| Compound | Space group | System | Functional | Total spin population on the Al atoms [electrons] | Total spin population on the Ni atoms [electrons] | Total spin population on the O atoms [electrons] |
|---|---|---|---|---|---|---|
| alpha-aluminium oxide | R$\bar{3}$c | Ni$_\text{Al}$, charge 0, spin 1/2, about C1 symmetry | hybrid DFT (HSE06) | 0.00 | 0.87 | 0.12 |